First-principles data

| compound | space group | case | method | remark | result |
|---|---|---|---|---|---|
| gas-phase fragmentation of the SiHFClI⁻ anion to SiHFI⁻ and atomic chlorine | - | - | ωB97M-V//ωB97X-D3(BJ) | not checked against measurements | fragmentation energy at 0 K 3.09 eV |
| one Ni adatom on free-standing monolayer h-BN with a Stone-Wales defect | - | adsorbed from above, 72-atom sheet supercell | r2SCAN+rVV10 | the atom heals the defect | highest occupied level relative to vacuum on the atom side -4.18 eV; E$_{LUMO}$ − E$_{vac}$ (atom side) -2.66 eV |
| a free-standing (-201) film of 4 cation layers cut from β (C2/m) Ga2O3 | - | indexed on a 12.2 × 3.0 × 5.8 Å cell, bare | one-shot HSE06 on r2SCAN+rVV10 orbitals and geometries | not checked against measurements; the film left that phase as it relaxed, and what it became depends on the search; the k-mesh can miss a band edge | mean IE of the two faces 8.85 eV; average electron affinity (EA) of the top and bottom surfaces 4.50 eV; computed electronic band gap (counting any surface states) 4.3 eV |
| niobium monocarbide | Fm$\bar{3}$m | V_C–H complex, H coordinated by 6 Nb | r2SCAN meta-GGA | - | q$_{Bader}$(H) -0.68 e; QTAIM atomic basin volume of H 6.7 Å³ |
| bare (111) surface of Cu$_2$O | - | ordered monolayer of the carboxylic acid C7H6O2 (R-COOH → RCOO* + H*, R = phenyl, H* on a surface anion), coverage 4.84 molecules nm⁻², 3 per surface cell | rev-vdW-DF2 | a non-stoichiometric surface may be more stable; not every molecule is bonded to the surface; protons moved, so the layer isn't quite the equation's product; includes a rearrangement of the surface | mean count of surface attachment bonds 1 per molecule; mean bonding distance between oxygen in the molecule and copper in the surface 2.02 Å |
| amorphous SiO$_2$ with 1.4 free OH groups per nm² | - | one impact of a neutral 5 eV H atom, projectile launched perpendicular to the surface, aimed to miss oxygen 0.6 Å deep by 0.34 Å and silicon 1.2 Å deep by 1.46 Å, 0 K substrate, depths taken from the highest host atom, negative above it | r2SCAN molecular dynamics | one trajectory, not a mean; a learned potential made the glass | projectile depth at 0.3 fs -2.16 Å; projectile depth at 2.3 fs -1.53 Å; projectile depth at 4.4 fs -0.91 Å; projectile depth at 6.7 fs -0.28 Å; projectile depth at 8.2 fs 0.02 Å; projectile depth at 9.9 fs 0.01 Å |
| low-density a-InGaZnO$_4$ (ρ = 4.75 g/cm³) | - | Ga atom (bonded to 4 O at 1.80 to 1.89 Å) (the higher in coupling of 2 such), sample 8, generated by quenching, no defect introduced | LAK on r2SCAN geometries | such values missed their lab check; a learned potential made the glass | ⁷¹Ga NMR quadrupolar coupling parameter C_Q 20.9 MHz |
| (21$\bar{3}$3) twin in TaN (WC prototype) | - | - | r2SCAN meta-GGA | not checked against measurements; a lower structure may exist | reversible work of separation into plain, relaxed crystal faces 3.55 J/m2 |